Task: estimate the SevenNet-l3i5 (machine-learned potential) result for monoclinic Ni5 Pt4 (No. 12).
Answer: shear modulus (Hill average) 67.80 GPa, Young's modulus (Hill average) 184.6 GPa, Poisson's ratio (Hill average) 0.362, longitudinal speed of sound in a polycrystal 4.563 km/s, transverse speed of sound in a polycrystal 2.125 km/s and elastic Debye temperature 301.5 K

Q: What does EAM (force field) give for rhombohedral Ag1 Al4 Cu2 (No. 166)?
A: The shear modulus (Hill average) is 32.91 GPa, the Young's modulus (Hill average) is 88.40 GPa, the elastic constant C11 is 153.0 GPa, the elastic constant C12 is 78.16 GPa, the elastic constant C13 is 65.78 GPa and the elastic constant C33 is 126.8 GPa.

Q: What does PET-MAD-S 1.6 (machine-learned potential) give for CsCaHClF (Pmmm)?
A: The shear modulus (Hill average) is 18.36 GPa, the Young's modulus (Hill average) is 46.37 GPa, the Poisson's ratio (Hill average) is 0.263, the longitudinal speed of sound in a polycrystal is 4.257 km/s, the transverse speed of sound in a polycrystal is 2.414 km/s and the elastic Debye temperature is 276.7 K.

Q: What does SevenNet-0 (machine-learned potential) give for cubic Ir1 Nb1 Ta1 Ti1 (No. 216)?
A: The shear modulus (Hill average) is 23.90 GPa, the Young's modulus (Hill average) is 69.38 GPa, the elastic constant C11 is 257.7 GPa, the elastic constant C12 is 227.7 GPa, the elastic constant C44 is 32.63 GPa and the Poisson's ratio (Hill average) is 0.451.

Q: What does HSE06 give for rhombohedral As3 Bi1 Ir4 S4 (No. 146)?
A: The shear modulus (Hill average) is 113.4 GPa, the Young's modulus (Hill average) is 279.8 GPa, the energy of mixing from IrBiS and IrAsS in the P213 structure is 54.33 meV/atom, the Poisson's ratio (Hill average) is 0.234, the longitudinal speed of sound in a polycrystal is 5.484 km/s and the transverse speed of sound in a polycrystal is 3.231 km/s.

Q: What does PET-OMat-S (machine-learned potential) give for triclinic Au2 Ba1 S3 Se1 Sn1 (No. 1)?
A: The shear modulus (Hill average) is 8.12 GPa, the Young's modulus (Hill average) is 21.88 GPa, the highest zone-centre vibration of the computed cell is 316.7 cm⁻¹, the energy of mixing from BaAu2SnS4 and BaAu2SnSe4 in the I222 structure is 2.917 meV/atom, the Poisson's ratio (Hill average) is 0.348 and the longitudinal speed of sound in a polycrystal is 2.405 km/s.

Q: What does PET-MAD-S 1.6 (machine-learned potential) give for tetragonal B1 Hf4 N4 Zr1 (No. 87)?
A: The shear modulus (Hill average) is 157.1 GPa, the Young's modulus (Hill average) is 377.8 GPa, the elastic constant C11 is 459.4 GPa, the elastic constant C12 is 97.78 GPa, the elastic constant C13 is 70.84 GPa and the elastic constant C33 is 507.1 GPa.

Task: estimate the GFN1-xTB (tight binding) result for tetragonal Ga5 N1 P4 (No. 82).
Answer: shear modulus (Hill average) 40.44 GPa, Young's modulus (Hill average) 102.0 GPa, elastic constant C11 117.7 GPa, elastic constant C12 43.88 GPa, elastic constant C13 52.53 GPa and elastic constant C33 108.4 GPa

Q: What does PBEsol give for tetragonal Hg1 Pb1 Te2 (No. 123)?
A: The shear modulus (Hill average) is 16.22 GPa, the Young's modulus (Hill average) is 43.64 GPa, the energy of mixing from PbTe and HgTe in the Fm-3m structure is 56.59 meV/atom, the Poisson's ratio (Hill average) is 0.345, the longitudinal speed of sound in a polycrystal is 2.753 km/s and the transverse speed of sound in a polycrystal is 1.339 km/s.

Task: estimate the SevenNet-0 (machine-learned potential) result for Sc3CoZn2 (P4/mmm).
Answer: shear modulus (Hill average) 21.91 GPa, Young's modulus (Hill average) 60.40 GPa, elastic constant C11 116.3 GPa, elastic constant C12 73.56 GPa, elastic constant C13 69.03 GPa and elastic constant C33 96.80 GPa

Q: What does PET-MAD-S 1.6 (machine-learned potential) give for monoclinic Ge2 Mg2 S2 Se1 Te1 (No. 8)?
A: The shear modulus (Hill average) is 29.57 GPa, the Young's modulus (Hill average) is 73.27 GPa, the highest zone-centre vibration of the computed cell is 278.2 cm⁻¹, the energy of mixing from Ge2Mg2S3Te and Ge2Mg2Se3Te in the Cm structure is 4.800 meV/atom, the Poisson's ratio (Hill average) is 0.239 and the longitudinal speed of sound in a polycrystal is 4.452 km/s.

Q: What does PET-OMAD-S (machine-learned potential) give for trigonal Mg1 Se4 Te2 Zn5 (No. 157)?
A: The shear modulus (Hill average) is 22.27 GPa, the Young's modulus (Hill average) is 58.79 GPa, the elastic constant C11 is 86.13 GPa, the elastic constant C12 is 42.70 GPa, the elastic constant C13 is 32.96 GPa and the elastic constant C33 is 100.7 GPa.

Q: What does r2SCAN give for rhombohedral ordered MgSe0.75S0.25 (No. 160)?
A: The shear modulus (Hill average) is 8.44 GPa, the Young's modulus (Hill average) is 23.58 GPa, the energy of mixing from MgSe and MgS in the I-43m structure is 1.573 meV/atom, the Poisson's ratio (Hill average) is 0.398, the longitudinal speed of sound in a polycrystal is 4.547 km/s and the transverse speed of sound in a polycrystal is 1.874 km/s.

Task: estimate the MACE-MPA-0 (machine-learned potential) result for orthorhombic Mo1 Nb1 W2 (No. 71).
Answer: shear modulus (Hill average) 119.8 GPa, Young's modulus (Hill average) 319.1 GPa, Poisson's ratio (Hill average) 0.331, longitudinal speed of sound in a polycrystal 5.819 km/s, transverse speed of sound in a polycrystal 2.922 km/s and elastic Debye temperature 383.6 K

Task: estimate the SevenNet-l3i5 (machine-learned potential) result for CrAl4 (I4/m) (remark: doubtful: it relaxed to a cell whose proportions differ from the given one's by over 8%).
Answer: shear modulus (Hill average) 35.47 GPa, Young's modulus (Hill average) 96.49 GPa, elastic constant C11 172.9 GPa, elastic constant C12 91.38 GPa, elastic constant C13 98.31 GPa and elastic constant C33 126.2 GPa

Task: estimate the r2SCAN result for SbScO3 (R3m).
Answer: shear modulus (Hill average) 36.60 GPa, Young's modulus (Hill average) 96.46 GPa, elastic constant C11 186.6 GPa, elastic constant C12 95.75 GPa, elastic constant C13 44.47 GPa and elastic constant C33 106.1 GPa

Task: estimate the PET-OMat-S (machine-learned potential) result for tetragonal Hf1 Pb2 Pt5 (No. 139).
Answer: shear modulus (Hill average) 34.51 GPa, Young's modulus (Hill average) 96.03 GPa, highest zone-centre vibration of the computed cell 184.9 cm⁻¹, Poisson's ratio (Hill average) 0.391, longitudinal speed of sound in a polycrystal 3.328 km/s and transverse speed of sound in a polycrystal 1.406 km/s

Q: What does MACE-MPA-0 (machine-learned potential) give for orthorhombic S1 Si1 Sr3 (No. 74)?
A: The shear modulus (Hill average) is 8.03 GPa, the Young's modulus (Hill average) is 22.03 GPa, the highest zone-centre vibration of the computed cell is 224.1 cm⁻¹, the Poisson's ratio (Hill average) is 0.371, the longitudinal speed of sound in a polycrystal is 3.550 km/s and the transverse speed of sound in a polycrystal is 1.605 km/s.

Task: estimate the PBEsol result for tetragonal Ni1 Ru1 Y2 (No. 123).
Answer: shear modulus (Hill average) 47.51 GPa, Young's modulus (Hill average) 124.2 GPa, elastic constant C11 200.3 GPa, elastic constant C12 50.01 GPa, elastic constant C13 72.85 GPa and elastic constant C33 177.2 GPa

Task: estimate the EAM (force field) result for hexagonal Co1 Ni2 Pd1 (No. 187).
Answer: shear modulus (Hill average) 53.67 GPa, Young's modulus (Hill average) 144.1 GPa, elastic constant C11 241.0 GPa, elastic constant C12 135.7 GPa, elastic constant C13 94.19 GPa and elastic constant C33 244.9 GPa

Task: estimate the PET-OMAD-S (machine-learned potential) result for monoclinic Au1 La8 Zn2 (No. 12).
Answer: shear modulus (Hill average) 6.48 GPa, Young's modulus (Hill average) 18.42 GPa, Poisson's ratio (Hill average) 0.421, longitudinal speed of sound in a polycrystal 2.511 km/s, transverse speed of sound in a polycrystal 0.930 km/s and elastic Debye temperature 102.3 K

Task: estimate the LDA result for monoclinic Ba1 Li4 O4 Sr1 (No. 12).
Answer: shear modulus (Hill average) 31.08 GPa, Young's modulus (Hill average) 81.74 GPa, Poisson's ratio (Hill average) 0.315, longitudinal speed of sound in a polycrystal 5.223 km/s, transverse speed of sound in a polycrystal 2.714 km/s and elastic Debye temperature 390.0 K

Q: What does PET-OMat-S (machine-learned potential) give for tetragonal ordered Cd0.8Zn0.2S (No. 82)?
A: The shear modulus (Hill average) is 20.46 GPa, the Young's modulus (Hill average) is 54.69 GPa, the elastic constant C11 is 77.86 GPa, the elastic constant C12 is 41.71 GPa, the elastic constant C13 is 47.78 GPa and the elastic constant C33 is 72.12 GPa.

Task: estimate the PET-OMAD-S (machine-learned potential) result for monoclinic Ge1 Mo2 Si3 Ta4 Zr2 (No. 5).
Answer: shear modulus (Hill average) 90.07 GPa, Young's modulus (Hill average) 230.8 GPa, highest zone-centre vibration of the computed cell 391.6 cm⁻¹, energy of mixing from ZrTa2MoSi2 and ZrTa2MoGe2 in the Fmm2 structure 0.681 meV/atom, Poisson's ratio (Hill average) 0.281 and longitudinal speed of sound in a polycrystal 5.267 km/s

Q: What does MACE-MPA-0 (machine-learned potential) give for CaAgAsO4 (I-4)?
A: The shear modulus (Hill average) is 9.28 GPa, the Young's modulus (Hill average) is 26.06 GPa, the elastic constant C11 is 63.47 GPa, the elastic constant C12 is 41.33 GPa, the elastic constant C13 is 40.46 GPa and the elastic constant C33 is 46.36 GPa.

Task: estimate the PBEsol result for monoclinic Al2 S1 Se1 Te1 (No. 9).
Answer: shear modulus (Hill average) 18.43 GPa, Young's modulus (Hill average) 44.78 GPa, highest zone-centre vibration of the computed cell 455.2 cm⁻¹, energy of mixing from Al2Se2Te and Al2S2Te in the I41md structure 0.431 meV/atom, Poisson's ratio (Hill average) 0.215 and longitudinal speed of sound in a polycrystal 3.709 km/s

Task: estimate the PET-OMAD-S+D3(BJ) (machine-learned potential) result for cubic Ga1 Li1 Pt1 Zr1 (No. 216).
Answer: shear modulus (Hill average) 62.29 GPa, Young's modulus (Hill average) 164.0 GPa, elastic constant C11 190.5 GPa, elastic constant C12 127.9 GPa, elastic constant C44 98.51 GPa and Poisson's ratio (Hill average) 0.316

Task: estimate the PET-OMat-S (machine-learned potential) result for tetragonal Cd2 Mg2 S3 Se1 (No. 123).
Answer: shear modulus (Hill average) 38.17 GPa, Young's modulus (Hill average) 96.39 GPa, elastic constant C11 119.5 GPa, elastic constant C12 40.64 GPa, elastic constant C13 41.73 GPa and elastic constant C33 121.7 GPa

Q: What does PBEsol give for monoclinic Na1 S2 Tl1 (No. 12)?
A: The shear modulus (Hill average) is 22.21 GPa, the Young's modulus (Hill average) is 57.15 GPa, the Poisson's ratio (Hill average) is 0.287, the longitudinal speed of sound in a polycrystal is 3.667 km/s, the transverse speed of sound in a polycrystal is 2.005 km/s and the elastic Debye temperature is 237.9 K.

Task: estimate the MACE-MPA-0 (machine-learned potential) result for tetragonal Ge1 Hf1 O4 (No. 113).
Answer: shear modulus (Hill average) 99.79 GPa, Young's modulus (Hill average) 254.2 GPa, elastic constant C11 239.9 GPa, elastic constant C12 153.2 GPa, elastic constant C13 129.7 GPa and elastic constant C33 408.1 GPa

Q: What does MACE-MPA-0 (machine-learned potential) give for ZnGeO3 (Pnma)?
A: The shear modulus (Hill average) is 98.34 GPa, the Young's modulus (Hill average) is 251.8 GPa, the Poisson's ratio (Hill average) is 0.281, the longitudinal speed of sound in a polycrystal is 7.113 km/s, the transverse speed of sound in a polycrystal is 3.929 km/s and the elastic Debye temperature is 611.2 K.

Task: estimate the PET-MAD-S 1.6 (machine-learned potential) result for cubic Mg1 Sn1 Sr2 (No. 225).
Answer: shear modulus (Hill average) 16.28 GPa, Young's modulus (Hill average) 40.12 GPa, elastic constant C11 35.29 GPa, elastic constant C12 19.78 GPa, elastic constant C44 26.62 GPa and Poisson's ratio (Hill average) 0.232